We ran r2SCAN+rVV10 on H2O adsorbed on a full inhibitor layer of aniline (bound by aniline → C6H6N* + ½ H2; 1.9 per nm²) on Ru(0001) (clean surface) (1.57 nm² cell) and found that its shortest oxygen–ruthenium distance, from the molecule to the surface is 2.23 Å, its shortest hydrogen–nitrogen distance, from the molecule to the surface is 1.57 Å, its largest O-H bond stretch on adsorption is 8 % and its net Bader charge of the adsorbed molecule is 0.01 e.